Simulation summary

crystal; space group; case; functional; remark; result
ordered GeTe0.5S0.5; P2_1/m; electron carriers; r2SCAN with spin–orbit coupling; The undoped crystal's own electrons and holes change the coefficient by 10 μV/K or more up to 10¹⁸ per cm³ at 600 K and up to 10¹⁹ at 900 K, and the second set's often at heavier doping and lower temperature too. Those values, of which some even have their sign reversed, hang on the gap, and on giving electrons and holes the same relaxation time. r2SCAN usually makes a gap too narrow. HSE06 gives these bands a gap of 0.83 eV; "Seebeck coefficient at 600 K and a carrier concentration of 1e+18 cm⁻³ -518 μV/K; Seebeck coefficient at 600 K and a carrier concentration of 1e+19 cm⁻³ -370 μV/K; Seebeck coefficient at 600 K and a carrier concentration of 1e+20 cm⁻³ -206 μV/K; Seebeck coefficient at 600 K and a carrier concentration of 1e+21 cm⁻³ -116 μV/K"
Cu2ZrTeS2; C2/m; electron carriers; HSE06 with spin–orbit coupling; -; "Seebeck coefficient at 600 K and a carrier concentration of 1e+18 cm⁻³ -540 μV/K; Seebeck coefficient at 600 K and a carrier concentration of 1e+19 cm⁻³ -368 μV/K; Seebeck coefficient at 600 K and a carrier concentration of 1e+20 cm⁻³ -182 μV/K; Seebeck coefficient at 600 K and a carrier concentration of 1e+21 cm⁻³ -35 μV/K"
LuAlO3 (lutetium orthoaluminate); I4/mcm; holes in the valence band; HSE06 with spin–orbit coupling; -; "Seebeck coefficient at 600 K and a carrier concentration of 1e+18 cm⁻³ 868 μV/K; Seebeck coefficient at 600 K and a carrier concentration of 1e+19 cm⁻³ 670 μV/K; Seebeck coefficient at 600 K and a carrier concentration of 1e+20 cm⁻³ 472 μV/K; Seebeck coefficient at 600 K and a carrier concentration of 1e+21 cm⁻³ 277 μV/K"
C15 CuBe2; -; holes in the valence band; r2SCAN with spin–orbit coupling; The undoped crystal's own electrons and holes change the coefficient by 10 μV/K or more up to 10²¹ per cm³ at 300 K, up to 10²¹ at 600 K and up to 10²¹ at 900 K, and the second set's often at heavier doping and lower temperature too. Those values, of which some even have their sign reversed, hang on the overlap, and on giving electrons and holes the same relaxation time. r2SCAN can close a real gap; "Seebeck coefficient at 600 K and a carrier concentration of 1e+18 cm⁻³ -1 μV/K; Seebeck coefficient at 600 K and a carrier concentration of 1e+19 cm⁻³ -1 μV/K; Seebeck coefficient at 600 K and a carrier concentration of 1e+20 cm⁻³ -1 μV/K; Seebeck coefficient at 600 K and a carrier concentration of 1e+21 cm⁻³ 0 μV/K"
La2MgTiO6; P21/c; electrons; r2SCAN with spin–orbit coupling; -; "Seebeck coefficient at 600 K and a carrier concentration of 1e+18 cm⁻³ -772 μV/K; Seebeck coefficient at 600 K and a carrier concentration of 1e+19 cm⁻³ -574 μV/K; Seebeck coefficient at 600 K and a carrier concentration of 1e+20 cm⁻³ -378 μV/K; Seebeck coefficient at 600 K and a carrier concentration of 1e+21 cm⁻³ -194 μV/K"
ordered In0.25Al0.75N; Cm; holes in the valence band; r2SCAN with spin–orbit coupling; -; "Seebeck coefficient at 600 K and a carrier concentration of 1e+18 cm⁻³ 710 μV/K; Seebeck coefficient at 600 K and a carrier concentration of 1e+19 cm⁻³ 512 μV/K; Seebeck coefficient at 600 K and a carrier concentration of 1e+20 cm⁻³ 314 μV/K; Seebeck coefficient at 600 K and a carrier concentration of 1e+21 cm⁻³ 130 μV/K"
ordered Ba1.5Sr0.5NF; Cm; electron carriers; HSE06 with spin–orbit coupling; -; "Seebeck coefficient at 600 K and a carrier concentration of 1e+18 cm⁻³ -620 μV/K; Seebeck coefficient at 600 K and a carrier concentration of 1e+19 cm⁻³ -422 μV/K; Seebeck coefficient at 600 K and a carrier concentration of 1e+20 cm⁻³ -231 μV/K; Seebeck coefficient at 600 K and a carrier concentration of 1e+21 cm⁻³ -74 μV/K"
BaMgP2O7; P21/c; electrons; HSE06 with spin–orbit coupling; -; "Seebeck coefficient at 600 K and a carrier concentration of 1e+18 cm⁻³ -496 μV/K; Seebeck coefficient at 600 K and a carrier concentration of 1e+19 cm⁻³ -301 μV/K; Seebeck coefficient at 600 K and a carrier concentration of 1e+20 cm⁻³ -127 μV/K"
Ag2PtF6; R-3; electrons; r2SCAN with spin–orbit coupling; The electrons are so heavy that they may hop rather than move in bands, which the calculation assumes; "Seebeck coefficient at 600 K and a carrier concentration of 1e+18 cm⁻³ -821 μV/K; Seebeck coefficient at 600 K and a carrier concentration of 1e+19 cm⁻³ -623 μV/K; Seebeck coefficient at 600 K and a carrier concentration of 1e+20 cm⁻³ -424 μV/K; Seebeck coefficient at 600 K and a carrier concentration of 1e+21 cm⁻³ -225 μV/K"
Ag2GeF6; P21/c; electrons; HSE06 with spin–orbit coupling; -; "Seebeck coefficient at 600 K and a carrier concentration of 1e+18 cm⁻³ -502 μV/K; Seebeck coefficient at 600 K and a carrier concentration of 1e+19 cm⁻³ -307 μV/K; Seebeck coefficient at 600 K and a carrier concentration of 1e+20 cm⁻³ -130 μV/K"
SnS (stannous sulfide); Cmcm; holes in the valence band; HSE06 with spin–orbit coupling; -; "Seebeck coefficient at 600 K and a carrier concentration of 1e+18 cm⁻³ 667 μV/K; Seebeck coefficient at 600 K and a carrier concentration of 1e+19 cm⁻³ 468 μV/K; Seebeck coefficient at 600 K and a carrier concentration of 1e+20 cm⁻³ 270 μV/K; Seebeck coefficient at 600 K and a carrier concentration of 1e+21 cm⁻³ 88 μV/K"
ordered CuIn0.5Al0.5Se2; I-4; holes in the valence band; r2SCAN with spin–orbit coupling; The undoped crystal's own electrons and holes change the coefficient by 10 μV/K or more up to 10¹⁸ per cm³ at 600 K and up to 10¹⁹ at 900 K, and the second set's often at heavier doping and lower temperature too. Those values, of which some even have their sign reversed, hang on the gap, and on giving electrons and holes the same relaxation time. r2SCAN usually makes a gap too narrow. HSE06 gives these bands a gap of 1.42 eV; "Seebeck coefficient at 600 K and a carrier concentration of 1e+18 cm⁻³ 687 μV/K; Seebeck coefficient at 600 K and a carrier concentration of 1e+19 cm⁻³ 515 μV/K; Seebeck coefficient at 600 K and a carrier concentration of 1e+20 cm⁻³ 321 μV/K; Seebeck coefficient at 600 K and a carrier concentration of 1e+21 cm⁻³ 149 μV/K"
ordered Hg0.25Cd0.75Te; P-43m; electron carriers; HSE06 with spin–orbit coupling; -; "Seebeck coefficient at 600 K and a carrier concentration of 1e+18 cm⁻³ -258 μV/K; Seebeck coefficient at 600 K and a carrier concentration of 1e+19 cm⁻³ -103 μV/K"
BaNiN3; C2/m; holes in the valence band; r2SCAN with spin–orbit coupling; "The undoped crystal's own electrons and holes change the coefficient by 10 μV/K or more up to 10¹⁹ per cm³ at 600 K and up to 10²⁰ at 900 K, and the second set's often at heavier doping and lower temperature too. Those values, of which some even have their sign reversed, hang on the gap, and on giving electrons and holes the same relaxation time. r2SCAN usually makes a gap too narrow. HSE06 gives these bands a gap of 1.66 eV; The holes are so heavy that they may hop rather than move in bands, which the calculation assumes"; "Seebeck coefficient at 600 K and a carrier concentration of 1e+18 cm⁻³ -52 μV/K; Seebeck coefficient at 600 K and a carrier concentration of 1e+19 cm⁻³ 293 μV/K; Seebeck coefficient at 600 K and a carrier concentration of 1e+20 cm⁻³ 404 μV/K; Seebeck coefficient at 600 K and a carrier concentration of 1e+21 cm⁻³ 207 μV/K"
GeNb3S6; P6_3/mcm; electron carriers; r2SCAN with spin–orbit coupling; The undoped crystal's own electrons and holes change the coefficient by 10 μV/K or more up to 10²¹ per cm³ at 300 K, up to 10²¹ at 600 K and up to 10²¹ at 900 K, and the second set's often at heavier doping and lower temperature too. Those values, of which some even have their sign reversed, hang on the overlap, and on giving electrons and holes the same relaxation time. r2SCAN can close a real gap. HSE06 gives these bands no gap; "Seebeck coefficient at 600 K and a carrier concentration of 1e+18 cm⁻³ 26 μV/K; Seebeck coefficient at 600 K and a carrier concentration of 1e+19 cm⁻³ 26 μV/K; Seebeck coefficient at 600 K and a carrier concentration of 1e+20 cm⁻³ 27 μV/K; Seebeck coefficient at 600 K and a carrier concentration of 1e+21 cm⁻³ 32 μV/K"
NaCuTe; P4/nmm; holes in the valence band; r2SCAN with spin–orbit coupling; -; "Seebeck coefficient at 600 K and a carrier concentration of 1e+18 cm⁻³ 568 μV/K; Seebeck coefficient at 600 K and a carrier concentration of 1e+19 cm⁻³ 374 μV/K; Seebeck coefficient at 600 K and a carrier concentration of 1e+20 cm⁻³ 208 μV/K; Seebeck coefficient at 600 K and a carrier concentration of 1e+21 cm⁻³ 91 μV/K"
Hf3Ir5B2; P4/mbm; electron carriers; r2SCAN with spin–orbit coupling; The undoped crystal's own electrons and holes change the coefficient by 10 μV/K or more up to 10²¹ per cm³ at 300 K, up to 10²¹ at 600 K and up to 10²¹ at 900 K, and the second set's often at heavier doping and lower temperature too. Those values hang on the overlap, and on giving electrons and holes the same relaxation time. r2SCAN can close a real gap. HSE06 gives these bands no gap; "Seebeck coefficient at 600 K and a carrier concentration of 1e+18 cm⁻³ -2 μV/K; Seebeck coefficient at 600 K and a carrier concentration of 1e+19 cm⁻³ -2 μV/K; Seebeck coefficient at 600 K and a carrier concentration of 1e+20 cm⁻³ -2 μV/K; Seebeck coefficient at 600 K and a carrier concentration of 1e+21 cm⁻³ -1 μV/K"
Bi2GeO5; Cmc2_1; holes in the valence band; HSE06 with spin–orbit coupling; -; "Seebeck coefficient at 600 K and a carrier concentration of 1e+18 cm⁻³ 752 μV/K; Seebeck coefficient at 600 K and a carrier concentration of 1e+19 cm⁻³ 554 μV/K; Seebeck coefficient at 600 K and a carrier concentration of 1e+20 cm⁻³ 358 μV/K; Seebeck coefficient at 600 K and a carrier concentration of 1e+21 cm⁻³ 180 μV/K"
InGeSe; R-3m; electrons; r2SCAN with spin–orbit coupling; The undoped crystal's own electrons and holes change the coefficient by 10 μV/K or more up to 10¹⁸ per cm³ at 900 K, and the second set's often at heavier doping and lower temperature too. Those values hang on the gap, and on giving electrons and holes the same relaxation time. r2SCAN usually makes a gap too narrow. HSE06 gives these bands a gap of 0.72 eV; "Seebeck coefficient at 600 K and a carrier concentration of 1e+18 cm⁻³ -244 μV/K; Seebeck coefficient at 600 K and a carrier concentration of 1e+19 cm⁻³ -101 μV/K"
CsAs4F13; I-4; electron carriers; r2SCAN with spin–orbit coupling; -; "Seebeck coefficient at 600 K and a carrier concentration of 1e+18 cm⁻³ -706 μV/K; Seebeck coefficient at 600 K and a carrier concentration of 1e+19 cm⁻³ -508 μV/K; Seebeck coefficient at 600 K and a carrier concentration of 1e+20 cm⁻³ -310 μV/K; Seebeck coefficient at 600 K and a carrier concentration of 1e+21 cm⁻³ -109 μV/K"
ordered CuGaTe0.5Se1.5; C2; electron carriers; r2SCAN with spin–orbit coupling; The undoped crystal's own electrons and holes change the coefficient by 10 μV/K or more up to 10¹⁸ per cm³ at 900 K, and the second set's often at heavier doping and lower temperature too. Those values hang on the gap, and on giving electrons and holes the same relaxation time. r2SCAN usually makes a gap too narrow. HSE06 gives these bands a gap of 1.22 eV; "Seebeck coefficient at 600 K and a carrier concentration of 1e+18 cm⁻³ -271 μV/K; Seebeck coefficient at 600 K and a carrier concentration of 1e+19 cm⁻³ -115 μV/K; Seebeck coefficient at 600 K and a carrier concentration of 1e+20 cm⁻³ -55 μV/K"
Ni3Ga7; Im-3m; electron carriers; r2SCAN with spin–orbit coupling; The undoped crystal's own electrons and holes change the coefficient by 10 μV/K or more up to 10²¹ per cm³ at 300 K, up to 10²¹ at 600 K and up to 10²¹ at 900 K, and the second set's often at heavier doping and lower temperature too. Those values hang on the overlap, and on giving electrons and holes the same relaxation time. HSE06 gives these bands no gap; "Seebeck coefficient at 600 K and a carrier concentration of 1e+18 cm⁻³ -7 μV/K; Seebeck coefficient at 600 K and a carrier concentration of 1e+19 cm⁻³ -7 μV/K; Seebeck coefficient at 600 K and a carrier concentration of 1e+20 cm⁻³ -7 μV/K; Seebeck coefficient at 600 K and a carrier concentration of 1e+21 cm⁻³ -5 μV/K"
Li2PtF6 (lithium hexafluoroplatinate(IV)); P4_2/mnm; electron carriers; HSE06 with spin–orbit coupling; -; "Seebeck coefficient at 600 K and a carrier concentration of 1e+18 cm⁻³ -817 μV/K; Seebeck coefficient at 600 K and a carrier concentration of 1e+19 cm⁻³ -619 μV/K; Seebeck coefficient at 600 K and a carrier concentration of 1e+20 cm⁻³ -420 μV/K; Seebeck coefficient at 600 K and a carrier concentration of 1e+21 cm⁻³ -219 μV/K"
AgCuHgSnTe4; I-4; electron carriers; HSE06 with spin–orbit coupling; -; "Seebeck coefficient at 600 K and a carrier concentration of 1e+18 cm⁻³ -148 μV/K; Seebeck coefficient at 600 K and a carrier concentration of 1e+19 cm⁻³ -186 μV/K; Seebeck coefficient at 600 K and a carrier concentration of 1e+20 cm⁻³ -85 μV/K"
NaLi2BP2O8; P-1; electrons; HSE06 with spin–orbit coupling; -; "Seebeck coefficient at 600 K and a carrier concentration of 1e+18 cm⁻³ -512 μV/K; Seebeck coefficient at 600 K and a carrier concentration of 1e+19 cm⁻³ -316 μV/K; Seebeck coefficient at 600 K and a carrier concentration of 1e+20 cm⁻³ -137 μV/K"
Li6TeO6 (lithium orthotellurate); R-3; electron carriers; r2SCAN with spin–orbit coupling; -; "Seebeck coefficient at 600 K and a carrier concentration of 1e+18 cm⁻³ -518 μV/K; Seebeck coefficient at 600 K and a carrier concentration of 1e+19 cm⁻³ -322 μV/K; Seebeck coefficient at 600 K and a carrier concentration of 1e+20 cm⁻³ -143 μV/K"
Pb7SnTe8; Fm-3m; holes in the valence band; r2SCAN with spin–orbit coupling; The undoped crystal's own electrons and holes change the coefficient by 10 μV/K or more up to 10¹⁹ per cm³ at 300 K, up to 10¹⁹ at 600 K and up to 10²⁰ at 900 K, and the second set's often at heavier doping and lower temperature too. Those values, of which some even have their sign reversed, hang on the overlap, and on giving electrons and holes the same relaxation time. r2SCAN can close a real gap. HSE06 gives these bands no gap; "Seebeck coefficient at 600 K and a carrier concentration of 1e+18 cm⁻³ -34 μV/K; Seebeck coefficient at 600 K and a carrier concentration of 1e+19 cm⁻³ 85 μV/K; Seebeck coefficient at 600 K and a carrier concentration of 1e+20 cm⁻³ 209 μV/K; Seebeck coefficient at 600 K and a carrier concentration of 1e+21 cm⁻³ 76 μV/K"
ordered Sr0.75Ca0.25HfO3; Pm; electron carriers; r2SCAN with spin–orbit coupling; -; "Seebeck coefficient at 600 K and a carrier concentration of 1e+18 cm⁻³ -596 μV/K; Seebeck coefficient at 600 K and a carrier concentration of 1e+19 cm⁻³ -399 μV/K; Seebeck coefficient at 600 K and a carrier concentration of 1e+20 cm⁻³ -219 μV/K; Seebeck coefficient at 600 K and a carrier concentration of 1e+21 cm⁻³ -95 μV/K"
MgC2; P42/mnm; holes; r2SCAN with spin–orbit coupling; -; "Seebeck coefficient at 600 K and a carrier concentration of 1e+18 cm⁻³ 802 μV/K; Seebeck coefficient at 600 K and a carrier concentration of 1e+19 cm⁻³ 604 μV/K; Seebeck coefficient at 600 K and a carrier concentration of 1e+20 cm⁻³ 407 μV/K; Seebeck coefficient at 600 K and a carrier concentration of 1e+21 cm⁻³ 221 μV/K"
ZnInAlF6; Imma; holes in the valence band; r2SCAN with spin–orbit coupling; The holes are so heavy that they may hop rather than move in bands, which the calculation assumes; "Seebeck coefficient at 600 K and a carrier concentration of 1e+18 cm⁻³ 803 μV/K; Seebeck coefficient at 600 K and a carrier concentration of 1e+19 cm⁻³ 605 μV/K; Seebeck coefficient at 600 K and a carrier concentration of 1e+20 cm⁻³ 406 μV/K; Seebeck coefficient at 600 K and a carrier concentration of 1e+21 cm⁻³ 203 μV/K"
NbOI3; C2; holes; r2SCAN with spin–orbit coupling; The undoped crystal's own electrons and holes change the coefficient by 10 μV/K or more up to 10¹⁹ per cm³ at 900 K, and the second set's often at heavier doping and lower temperature too. Those values hang on the gap, and on giving electrons and holes the same relaxation time. r2SCAN usually makes a gap too narrow. HSE06 gives these bands a gap of 1.42 eV; "Seebeck coefficient at 600 K and a carrier concentration of 1e+18 cm⁻³ 666 μV/K; Seebeck coefficient at 600 K and a carrier concentration of 1e+19 cm⁻³ 469 μV/K; Seebeck coefficient at 600 K and a carrier concentration of 1e+20 cm⁻³ 271 μV/K; Seebeck coefficient at 600 K and a carrier concentration of 1e+21 cm⁻³ 74 μV/K"
Y2Se3; C2/m; holes; r2SCAN with spin–orbit coupling; -; "Seebeck coefficient at 600 K and a carrier concentration of 1e+18 cm⁻³ 578 μV/K; Seebeck coefficient at 600 K and a carrier concentration of 1e+19 cm⁻³ 381 μV/K; Seebeck coefficient at 600 K and a carrier concentration of 1e+20 cm⁻³ 198 μV/K; Seebeck coefficient at 600 K and a carrier concentration of 1e+21 cm⁻³ 71 μV/K"